| compound | symmetry | case | functional | result |
|---|---|---|---|---|
| tetragonal Cu2 Mn1 Rh5 | I4/mmm | - | HSEsol | electronic DOS in a window of about ±0.2 eV centered on the Fermi energy 0.670 states/eV per atom; spin polarization near the Fermi level 28.58 %; largest atomic spin magnetic moment 4.176 μB |
| orthorhombic ordered Cd$_{0.2}$Hg$_{0.6}$Mg$_{0.2}$Se | Imm2 | - | hybrid DFT (HSE06) | theoretical energy gap 0.77 eV |
| orthorhombic C1 Pb2 Sn1 | Ama2 | - | MACE-MPA-0 (machine-learned potential) | V/N 27.4 A^3/atom |
| triclinic C$_{12}$H$_{12}$Br$_2$Cl$_2$CuN$_2$ | P$\bar{1}$ | biaxially strained by -1.5% in the (001) plane | r2SCAN+D4 | largest atomic spin magnetic moment 0.547 μB |
| Zr2TiNbSi4 | Pm | - | DFT-PBEsol | ΔH$_f$ -0.87 eV atom⁻¹ |
| Ca5Li2 | C2/c | on the lattice of Ca5Au2 | DFT (r2SCAN) | electronic DOS in a window of about ±0.4 eV centered on the Fermi energy 0.982 states/eV per atom |
| rhombohedral La1 Mg2 O6 Ta1 | R$\bar{3}$ | P = 2.5 GPa | DFT (r2SCAN) | V/N 12.7 A^3/atom |
| orthorhombic Cr1 Nb2 Si6 | C222 | - | DFT-PBEsol | electronic DOS in a window of about ±0.2 eV centered on the Fermi energy 0.420 states/eV per atom |